Calculated properties

[r²SCAN with HSE06 band edges] InAl7N8 in Cm, Fe_Al, an ordered alloy, on the 2a site with 4 N neighbours at a mean 1.91 Å, with chemical potentials relative to the elements of -0.05 eV for Fe and -3.06 eV for Al (remark: the defect may not keep this charge in a larger cell; an unsure finite-size correction; not checked against measurements): formation energy (charge +3, Fermi level at VBM) = -0.32 eV
[r²SCAN with HSE06 band edges] 4H-SiC in P63mc, interstitial Ru, in the growth that favours it most, with chemical potentials relative to the elements of -0.73 eV for Ru (remark: a lower state may be missing; not checked against measurements): formation energy (charge +2, Fermi level at VBM) = 4.82 eV, formation energy (charge +1, Fermi level at VBM) = 7.01 eV, formation energy (charge 0, Fermi level at VBM) = 9.22 eV, formation energy (charge -1, Fermi level at VBM) = 11.45 eV, formation energy (charge -2, Fermi level at VBM) = 14.03 eV, defect formation enthalpy with the Fermi energy at midgap = 7.95 eV
[r²SCAN with HSE06 band edges] zinc-blende AlAs in F-43m, In on Al's site, in the growth that favours it most, with chemical potentials relative to the elements of 0 eV for In and -0.47 eV for Al (remark: not checked against measurements): formation energy (charge 0, Fermi level at VBM) = 0.12 eV, defect formation enthalpy with the Fermi energy at midgap = 0.12 eV
[HSE] rutile MgF2 in P42/mnm, interstitial Zn, with the pure elements as reservoirs (remark: a lower state may be missing; not checked against measurements): formation energy (charge 0, Fermi level at VBM) = 6.00 eV
[r²SCAN with HSE06 band edges] HZO in Cmmm, Bi_Zr, in the growth that favours it most, with chemical potentials relative to the elements of -1.56 eV for Bi and -9.04 eV for Zr (remark: the host itself is unstable; the chemical potentials are unsure; not checked against measurements): formation energy (charge +1, Fermi level at VBM) = -0.77 eV, formation energy (charge 0, Fermi level at VBM) = 1.30 eV, formation energy (charge -1, Fermi level at VBM) = 3.11 eV, defect formation enthalpy with the Fermi energy at midgap = 0.46 eV
[r²SCAN with HSE06 band edges] cubic boron arsenide in F-43m, Cu substituting for B, growth conditions chosen to minimise the dopant's formation energy, chemical potentials of -0.09 eV (Cu) and -0.24 eV (B) referenced to the elements (remark: not checked against measurements): formation energy (charge 0, Fermi level at VBM) = 2.25 eV, formation energy (charge -2, Fermi level at VBM) = 4.30 eV
[r²SCAN with HSE06 band edges] zinc-blende GeSi in F-43m, Pb_Si, in the growth that favours it most, with chemical potentials relative to the elements of 0 eV for Pb and 0 eV for Si (remark: not checked against measurements): formation energy (charge 0, Fermi level at VBM) = 1.06 eV, defect formation enthalpy with the Fermi energy at midgap = 1.06 eV
[r²SCAN+rVV10 with HSE06 band edges + a polaron self-interaction correction] wurtzite CdS in P63mc, Zr on Cd's site, in the growth that favours it most, with chemical potentials relative to the elements of -2.38 eV for Zr and 0 eV for Cd (remark: not checked against measurements): formation energy (charge +1, Fermi level at VBM) = -0.12 eV
[r²SCAN with HSE06 band edges] t-zirconia, La_Zr, in the growth that favours it most, with chemical potentials relative to the elements of -8.09 eV for La and -8.96 eV for Zr (remark: not checked against measurements): formation energy (charge -1, Fermi level at VBM) = 3.69 eV, defect formation enthalpy with the Fermi energy at midgap = 0.84 eV
[r²SCAN+rVV10 with HSE06 band edges] AlSb in F-43m, As on Sb's site, in the growth that favours it most, with chemical potentials relative to the elements of -0.74 eV for As and 0 eV for Sb (remark: not checked against measurements): formation energy (charge 0, Fermi level at VBM) = 0.21 eV, defect formation enthalpy with the Fermi energy at midgap = 0.21 eV
[r²SCAN with HSE06 band edges] wurtzite beryllium oxide in P63mc, B_i, in the growth that favours it most, with chemical potentials relative to the elements of 0 eV for B (remark: a lower state may be missing; the guest may have taken a host atom's site; an unsure finite-size correction; not checked against measurements): formation energy (charge +3, Fermi level at VBM) = -5.84 eV
[r²SCAN with HSE06 band edges] B-tantalum pentoxide, W_i, in the growth that favours it most, with chemical potentials relative to the elements of 0 eV for W (remark: a lower state may be missing; not checked against measurements): formation energy (charge +3, Fermi level at VBM) = -7.55 eV, formation energy (charge +2, Fermi level at VBM) = -4.46 eV, formation energy (charge +1, Fermi level at VBM) = -1.01 eV, formation energy (charge 0, Fermi level at VBM) = 2.65 eV
[HSE] rhombohedral aluminum fluoride, Ru_i, with the pure elements as reservoirs (remark: a lower state may be missing; a hybrid suits this metal reservoir poorly; not checked against measurements): formation energy (charge -2, Fermi level at VBM) = 26.95 eV
[r²SCAN with HSE06 band edges] cubic strontium titanate, F_O, in the growth that favours it most, with chemical potentials relative to the elements of -5.22 eV for F and -4.68 eV for O (remark: not checked against measurements): formation energy (charge +1, Fermi level at VBM) = -3.25 eV, defect formation enthalpy with the Fermi energy at midgap = -1.58 eV
[r²SCAN with HSE06 band edges] B4 zinc oxide, Pt_Zn, in the growth that favours it most, with chemical potentials relative to the elements of 0 eV for Pt and -2.18 eV for Zn (remark: an unsure finite-size correction; not checked against measurements): formation energy (charge +3, Fermi level at VBM) = 0.28 eV
[r²SCAN with HSE06 band edges] diamond-cubic germanium in Fd-3m, Be_Ge, in the growth that favours it most, with chemical potentials relative to the elements of 0 eV for Be and 0 eV for Ge (remark: an unsure finite-size correction; not checked against measurements): formation energy (charge -2, Fermi level at VBM) = 1.32 eV, defect formation enthalpy with the Fermi energy at midgap = 0.56 eV
[r²SCAN with HSE06 band edges + a polaron self-interaction correction] disilicon dinitride oxide in Cmc21, Ga_Si, in the growth that favours it most, with chemical potentials relative to the elements of -0.27 eV for Ga and -1.69 eV for Si (remark: not checked against measurements): formation energy (charge 0, Fermi level at VBM) = 2.74 eV
[r²SCAN with HSE06 band edges] tetragonal barium titanate, Al_i, in the growth that favours it most, with chemical potentials relative to the elements of -0.64 eV for Al (remark: the perfect host is probably unstable at 0 K; a lower state may be missing; not checked against measurements): formation energy (charge +3, Fermi level at VBM) = -6.38 eV, defect formation enthalpy with the Fermi energy at midgap = -1.42 eV
[r²SCAN with HSE06 band edges] PZT 50/50 in R3m, H_O, on the 9b site with 1 Ti + 1 Zr neighbours at a mean 2.05 Å, in the growth that favours it most, with chemical potentials relative to the elements of -0.71 eV for H and -2.49 eV for O (remark: not checked against measurements): formation energy (charge +1, Fermi level at VBM) = -0.18 eV, formation energy (charge -1, Fermi level at VBM) = 6.71 eV, defect formation enthalpy with the Fermi energy at midgap = 1.76 eV
[r²SCAN with HSE06 band edges] alpha-silicon nitride, H_N, on the 2a site with 3 Si neighbours at a mean 1.73 Å, in the growth that favours it most, with chemical potentials relative to the elements of -0.71 eV for H and -2.23 eV for N (remark: not checked against measurements): formation energy (charge +2, Fermi level at VBM) = 0.34 eV, formation energy (charge +1, Fermi level at VBM) = 2.07 eV, formation energy (charge 0, Fermi level at VBM) = 3.79 eV, formation energy (charge -1, Fermi level at VBM) = 8.05 eV, formation energy (charge -2, Fermi level at VBM) = 12.38 eV, defect formation enthalpy with the Fermi energy at midgap = 3.79 eV
[r²SCAN with HSE06 band edges] ferroelectric lithium tantalate, Mo_Ta, in the growth that favours it most, with chemical potentials relative to the elements of -1.93 eV for Mo and -5.36 eV for Ta (remark: not checked against measurements): formation energy (charge +1, Fermi level at VBM) = -2.83 eV, formation energy (charge 0, Fermi level at VBM) = 0.76 eV, formation energy (charge -1, Fermi level at VBM) = 4.59 eV, formation energy (charge -2, Fermi level at VBM) = 8.72 eV, defect formation enthalpy with the Fermi energy at midgap = -0.11 eV
[r²SCAN with HSE06 band edges] C in Fd-3m, Si on C's site, in the growth that favours it most, with chemical potentials relative to the elements of -0.7 eV for Si and 0.12 eV for C (remark: not checked against measurements): formation energy (charge 0, Fermi level at VBM) = 5.04 eV, defect formation enthalpy with the Fermi energy at midgap = 5.04 eV
[r²SCAN+rVV10 with HSE06 band edges] 2H-molybdenum disulfide in P63/mmc, Na_i, in the growth that favours it most, with chemical potentials relative to the elements of -1.31 eV for Na (remark: a lower state may be missing; not checked against measurements): formation energy (charge +1, Fermi level at VBM) = 0.04 eV, defect formation enthalpy with the Fermi energy at midgap = 0.78 eV
[r²SCAN with HSE06 band edges] hexagonal lanthanum oxide in P-3m1, Ti_La, in the growth that favours it most, with chemical potentials relative to the elements of -0.27 eV for Ti and -1.02 eV for La (remark: not checked against measurements): formation energy (charge +1, Fermi level at VBM) = -2.67 eV, formation energy (charge 0, Fermi level at VBM) = 1.57 eV, formation energy (charge -1, Fermi level at VBM) = 6.16 eV, formation energy (charge -2, Fermi level at VBM) = 10.97 eV, formation energy (charge -3, Fermi level at VBM) = 16.12 eV, defect formation enthalpy with the Fermi energy at midgap = -0.03 eV
[r²SCAN+rVV10 with HSE06 band edges] 2H-molybdenum ditelluride in P63/mmc, Al_Mo, in the growth that favours it most, with chemical potentials relative to the elements of -1.28 eV for Al and -0.86 eV for Mo (remark: not checked against measurements): formation energy (charge 0, Fermi level at VBM) = 2.62 eV, formation energy (charge -1, Fermi level at VBM) = 3.12 eV, formation energy (charge -2, Fermi level at VBM) = 4.08 eV, formation energy (charge -3, Fermi level at VBM) = 5.42 eV, defect formation enthalpy with the Fermi energy at midgap = 2.52 eV
[r²SCAN+rVV10 with HSE06 band edges + a hydrogenic model with r²SCAN's band mass] rhombohedral germanium telluride, Li_Ge, in the growth that favours it most, with chemical potentials relative to the elements of -1.77 eV for Li and 0 eV for Ge (remark: not checked against measurements): formation energy (charge 0, Fermi level at VBM) = 0.13 eV
[r²SCAN with HSE06 band edges] diamond cubic Si in Fd-3m, Cl on Si's site, in the growth that favours it most, with chemical potentials relative to the elements of -1.8 eV for Cl and 0 eV for Si (remark: the defect may not keep this charge in a larger cell; not checked against measurements): formation energy (charge +3, Fermi level at VBM) = 3.98 eV
[HSE] ferroelectric lithium niobate, Ru_i, with the pure elements as reservoirs (remark: a lower state may be missing; a hybrid suits this metal reservoir poorly; not checked against measurements): formation energy (charge +5, Fermi level at VBM) = -12.16 eV, formation energy (charge 0, Fermi level at VBM) = 4.37 eV
[r²SCAN with HSE06 band edges] GeSi3 in P-4m2, Ag_i, an ordered alloy, in the growth that favours it most, with chemical potentials relative to the elements of 0 eV for Ag (remark: a lower state may be missing; not checked against measurements): formation energy (charge +1, Fermi level at VBM) = 1.86 eV, formation energy (charge -1, Fermi level at VBM) = 4.14 eV, defect formation enthalpy with the Fermi energy at midgap = 2.32 eV
[r²SCAN+rVV10 with HSE06 band edges] rhombohedral Sb2Te3 in R-3m, interstitial Ru, in the growth that favours it most, with chemical potentials relative to the elements of -0.92 eV for Ru (remark: an unsure finite-size correction; a lower state may be missing; the defect may not keep this charge in a larger cell; not checked against measurements): formation energy (charge +2, Fermi level at VBM) = 2.69 eV
[r²SCAN+rVV10 with HSE06 band edges] arsenic triselenide in C2/m, Cr_As, on the 4i site with 6 Se neighbours at a mean 2.68 Å, in the growth that favours it most, with chemical potentials relative to the elements of -1.87 eV for Cr and 0 eV for As (remark: not checked against measurements): formation energy (charge 0, Fermi level at VBM) = -0.10 eV, defect formation enthalpy with the Fermi energy at midgap = -0.10 eV
[r²SCAN+rVV10 with HSE06 band edges] tetragonal tin monoxide, Pb_Sn, in the growth that favours it most, with chemical potentials relative to the elements of 0 eV for Pb and 0 eV for Sn (remark: an unsure finite-size correction; not checked against measurements): formation energy (charge 0, Fermi level at VBM) = 0.20 eV, defect formation enthalpy with the Fermi energy at midgap = 0.20 eV